First-principles data

At the r²SCAN level, V₃Rh₅ in Amm2, no. 38 shows a maximum local magnetic moment of 1.34 μB, a μ0M of 0.00 T, an absolute value of the spin polarization at EF of 0.00 % and an energy change from FM to the most stable non-FM ordering of -33.9 meV per magnetic atom.
According to r²SCAN, MnCo₂Ir in P4mm, no. 99 has a maximum local magnetic moment of 3.62 μB, a μ0M of 0.95 T, an absolute value of the spin polarization at EF of 28 % and an energy change from FM to the most stable non-FM ordering of -21 meV per magnetic atom.
At the r2SCAN+U level, Fe₂TiO₅ in C2, no. 5 shows a maximum local magnetic moment of 3.93 μB, a μ0M of 0.00 T and an energy change from FM to the most stable non-FM ordering of -168 meV per magnetic atom.
At the r²SCAN level, CrTaN₂ in R3m, no. 160 shows a maximum local magnetic moment of 2.28 μB, a μ0M of 0.00 T, an absolute value of the spin polarization at EF of 0.00 % and an energy change from FM to the most stable non-FM ordering of -75 meV per magnetic atom.
According to r²SCAN, Ba₂Ti₂O₅ in P4/mmm, no. 123 has a maximum local magnetic moment of 0.32 μB, a μ0M of 0.00 T, an absolute value of the spin polarization at EF of 0.00 % and an energy change from FM to the most stable non-FM ordering of -14 meV per magnetic atom.
According to r²SCAN, WNi in I41/amd has a maximum local magnetic moment of 0.53 μB, a μ0M of 0.41 T, an absolute value of the spin polarization at EF of 56 % and an energy change from FM to the most stable non-FM ordering of 21.5 meV per magnetic atom.
At the r2SCAN+U level, Ni₂Ga₂O₅ in I2₁2₁2₁, no. 24 (remark: the magnetic order is undecided) shows a maximum local magnetic moment of 1.70 μB, a μ0M of 0.00 T and an energy change from FM to the most stable non-FM ordering of -43 meV per magnetic atom.
According to r²SCAN, Ag₂Zn₂O₅ in P1, no. 1 has a maximum local magnetic moment of 0.58 μB, a μ0M of 0.00 T and an energy change from FM to the most stable non-FM ordering of -9 meV per magnetic atom.